Calculated properties

trigonal Ga₃AsSb₂ (space group P3m1), neutral interstitial Ga, 24-atom cell, chemical potentials of the pure elements | LAK (remark: doubtful: it includes the strain energy of another functional's geometry) | E_form: 2.9 eV
orthorhombic InAl₂N₃ (space group Cmc2₁) | r2SCAN meta-GGA | theoretical widest gap in the density of states around EF: 2.646 eV | theoretical highest occupied to lowest unoccupied eigenvalue gap: 2.646 eV
SnGeS2Te2, sheet | r2SCAN meta-GGA (remark: doubtful: it includes the strain energy of another functional's geometry) | E_form: -0.1 eV atom⁻¹
alpha-Ta | optB88-vdW | N(E) within ~0.4 eV of EF: 1.317 states/eV per atom